{"formula": "tetragonal ZrGaSe", "sg": "P4/nmm", "xc": "DFT-HSE06", "average DOS within approximately ±0.4 eV of the Fermi level [states/eV per atom]": 0.360}
{"formula": "rhombohedral K4Au7Ge2", "sg": "R-3m", "case": "aluminum substitutional on germanium, 1 in 4", "xc": "DFT-r2SCAN", "average DOS within approximately ±0.4 eV of the Fermi level [states/eV per atom]": 0.233}